| Compound | Space group | Theory | Volume [Å³ per atom] |
|---|---|---|---|
| Ti3Co2Cu2 | I4/mmm | MACE-MPA-0 (machine-learned potential) | 13.7 |